{"compound": "the gas-phase ligand exchange Ru(EtCp)(dmpd) + AlCl3 → Ru(dmpd)Cl + Al(EtCp)Cl2", "system": "dmpd: 2,4-dimethylpentadienyl", "method": "PW6B95-D3(BJ)//ωB97X-D3(BJ)", "remark": "not checked against measurements; a lower saddle may exist", "transition-state enthalpy at 298 K (relative to the separated reactants, singlet path, step 1 of 2) [kJ/mol]": 28.6}
{"compound": "gas-phase ion-pair formation e⁻ + Pt(CO)₃·C5H5N → Pt(CO)₃⁻ + C5H5N⁺ + e⁻", "system": "py: pyridine", "method": "PBE0-D3(BJ)//ωB97X-D3(BJ)", "remark": "not checked against measurements", "thermochemical threshold energy at 0 K [eV]": 7.87}
{"compound": "ZrO₂:(Sc,Cl) in the polar Pca2₁ phase, 3.12% cation-site Sc and 1.56% anion-site Cl", "system": "σ = 0, Zr₃₁ScO₆₃Cl SQS (one configuration), homogeneous P reversal through Pbcm, O anions traversing the metal planes", "method": "DFT (r2SCAN)", "remark": "not checked against measurements", "switching barrier [meV per formula unit]": 126.4, "energy of the reversed state relative to the start, with the dopants left in place [meV per formula unit]": 0.0, "spontaneous polarization (half the charge switched along c) [μC/cm²]": 65.5}
{"compound": "ZnMgO₂", "space_group": "Pmc2₁", "system": "Mn incorporated on the Zn sublattice, chemically ordered alloy", "method": "DFT (r2SCAN)", "unpaired electrons (charge +2)": 3, "unpaired electrons (charge +1)": 4, "unpaired electrons (charge 0)": 5, "local moment on the Mn atom (charge +2, in its PAW sphere) [μB]": 2.74, "local moment on the Mn atom (charge +1, in its PAW sphere) [μB]": 3.60, "local moment on the Mn atom (charge 0, in its PAW sphere) [μB]": 4.43}
{"compound": "amorphous indium-gallium oxide (1:2 In:Ga)", "system": "O atom (bonded to 1 In and 2 Ga; 2.90 Å from the defect) at an O vacancy holding one H (charge -1; as H on metal; the missing O was bonded to 1 In and 2 Ga; nearest metals Ga at 1.8 Å, In at 2.1 Å, Ga at 2.4 Å, In at 3.0 Å and Ga at 3.6 Å)", "method": "LAK on r2SCAN geometries", "remark": "such values missed their lab check; a learned potential made the glass; it may ionize in a larger cell; metals trap two of the electrons, and in HSE06 such forms are almost never as stable as charge +1", "quadrupole coupling C_Q of ¹⁷O [MHz]": 5.11}
{"compound": "the aqueous equilibrium [Co(C2H7NO)(H2O)4]³⁺ + C2H7NO ⇌ [Co(C2H7NO)2(H2O)2]³⁺ + 2 H2O", "system": "ligand, in any protonation state: ethanolamine", "method": "PBE0-D3(BJ)/SMD//B3LYP-D4 with 12 explicit outer waters", "remark": "the same calculation in ωB97M-V/SMD missed its lab check; the method's mean absolute error on like measurements is 3.3 log units", "log10 of the binding constant at 25 °C": 12.6}
{"compound": "Ta₂C", "space_group": "P-3m1", "system": "migration of the Rh interstitial", "method": "RPBE on r2SCAN geometries", "remark": "not checked against measurements", "migration barrier (within the (001) plane) [eV]": 3.30, "upper bound on the migration barrier (in all three dimensions) [eV]": 3.66, "solution energy at the highest saddle (against bulk Rh) [eV]": 8.23}
{"compound": "WSi₂", "space_group": "I4/mmm", "system": "Ir incorporated on the Si sublattice, chemical-potential range limited by precipitation of the pure elements or by vacancies forming spontaneously, without other compounds as competing phases", "method": "PBEsol on r2SCAN geometries", "remark": "not checked against measurements; may not be converged with the cell's size", "solution energy (W-rich, Ir from bulk Ir) [eV]": 2.09, "solution energy (Si-rich, Ir from bulk Ir) [eV]": 2.76}